{"compound": "GeSiN2O(001) slab", "space_group": "No. 4", "system": "4.8 Å film", "method": "r²SCAN+D3(BJ)-ATM", "surface energy [J/m²]": 1.76}
{"compound": "Ta2NbC3(001) slab", "space_group": "No. 139", "system": "13.3 Å film", "method": "DFT-PBEsol", "surface energy [J/m²]": 1.65}
{"compound": "ZnGeCSe(11-20) slab", "space_group": "No. 160", "system": "5.3 Å film", "method": "DFT-PBE", "surface energy [J/m²]": 0.43}
{"compound": "MnFe2Ni", "space_group": "P4/mmm", "system": "(110) surface, 3.4 Å film", "method": "DFT-PBEsol", "remark": "doubtful: it includes the strain energy of another functional's geometry", "surface energy [J/m²]": 2.98}
{"compound": "InAl2", "space_group": "P-3m1", "system": "(10-10) surface, 10.6 Å film", "method": "PET-MAD-S 1.6 (machine-learned potential)", "surface energy [J/m²]": 0.49}
{"compound": "WGe2 (tungsten digermanide)", "space_group": "No. 139", "system": "(110) slab, 9.4 Å film", "method": "RPBE", "remark": "doubtful: it includes the strain energy of another functional's geometry", "surface energy [J/m²]": 1.49}
{"compound": "Ag3Sn(100) slab", "space_group": "No. 59", "system": "4.7 Å film", "method": "r²SCAN+D3(BJ)", "remark": "doubtful: it includes the strain energy of another functional's geometry", "surface energy [J/m²]": 0.93}
{"compound": "TiTaCoAl3(010) slab", "space_group": "No. 38", "system": "3.7 Å film", "method": "DFT-PBEsol", "surface energy [J/m²]": 2.07}
{"compound": "PtNiGe2", "space_group": "Pmn21", "system": "(100) surface, 3.6 Å film", "method": "DFT-PBEsol", "surface energy [J/m²]": 1.19}
{"compound": "rock-salt SnSe", "space_group": "Fm-3m", "system": "(001) surface, 9.1 Å film", "method": "DFT-PBEsol", "remark": "doubtful: it includes the strain energy of another functional's geometry", "surface energy [J/m²]": 0.31}
{"compound": "NbCrAlC(11-20) slab", "space_group": "No. 187", "system": "4.5 Å film", "method": "DFT-r2SCAN", "remark": "doubtful: it includes the strain energy of another functional's geometry", "surface energy [J/m²]": 2.52}
{"compound": "Sc2Se3 (scandium(III) selenide)", "space_group": "No. 62", "system": "(010) slab, 5.7 Å film", "method": "DFT-PBE", "surface energy [J/m²]": 0.54}
{"compound": "TaNbC2", "space_group": "P-6m2", "system": "(11-20) surface, 4.5 Å film", "method": "PW91", "remark": "doubtful: it includes the strain energy of another functional's geometry", "surface energy [J/m²]": 2.54}
{"compound": "AgPb(110) slab", "space_group": "No. 221", "system": "7.8 Å film", "method": "PET-OMat-S (machine-learned potential)", "surface energy [J/m²]": 0.33}
{"compound": "β-cristobalite SiO2", "space_group": "I-42d", "system": "(110) surface, 7.1 Å film", "method": "DFT-PBEsol", "surface energy [J/m²]": 2.03, "lab value": "SiO2 (phase not stated): mean surface energy = 0.287 J/m²"}
{"compound": "Cu2Sb-type MnAlGe", "space_group": "P4/nmm", "system": "(100) surface, 3.9 Å film", "method": "DFT (LDA)", "remark": "doubtful: it includes the strain energy of another functional's geometry", "surface energy [J/m²]": 1.73}
{"compound": "Mo2N", "space_group": "R-3m", "system": "(11-20) surface, 7.3 Å film", "method": "DFT-r2SCAN", "remark": "doubtful: it includes the strain energy of another functional's geometry", "surface energy [J/m²]": 2.97}
{"compound": "LaAlO3 (lanthanum aluminate)", "space_group": "No. 140", "system": "(100) slab, 8.1 Å film", "method": "PET-OMAD-S (machine-learned potential)", "surface energy [J/m²]": 0.99}
{"compound": "WTiN2(10-10) slab", "space_group": "No. 164", "system": "7.3 Å film", "method": "DFT-PBE", "surface energy [J/m²]": 2.12}
{"compound": "InGa5P3As3", "space_group": "P31m", "system": "(10-10) surface, 12.0 Å film", "method": "PET-OMat-S (machine-learned potential)", "surface energy [J/m²]": 0.47}
{"compound": "orthorhombic iron tetraboride(010) slab", "system": "5.3 Å film", "method": "DFT-PBEsol", "remark": "doubtful", "surface energy [J/m²]": 4.06}
{"compound": "La2Ni2In(101) slab", "space_group": "No. 127", "system": "3.5 Å film", "method": "DFT-PBE", "surface energy [J/m²]": 1.00}
{"compound": "ordered SnS0.5Te0.5(11-20) slab", "space_group": "No. 166", "system": "4.3 Å film", "method": "optB88-vdW", "remark": "doubtful: it includes the strain energy of another functional's geometry", "surface energy [J/m²]": 0.29}
{"compound": "HfWO4", "space_group": "Cmmm", "system": "(010) surface, 13.9 Å film", "method": "DFT-PBEsol", "surface energy [J/m²]": 0.94}